Simulation summary

Calculations on Ca2K2Ge2O7 in P-31m with r2SCAN meta-GGA yield an electron mass (in the ab plane) of 0.45 m_e and an electron mass (along c) of 0.48 m_e.

With r2SCAN meta-GGA, we obtain for Sn4InMg in C2/m an elastic constant (C11) of 72.7 GPa, an elastic constant (C12) of 37.5 GPa, an elastic constant (C13) of 48.7 GPa, an elastic constant (C22) of 60.0 GPa, an elastic constant (C23) of 44.7 GPa and an elastic constant (C33) of 49.6 GPa.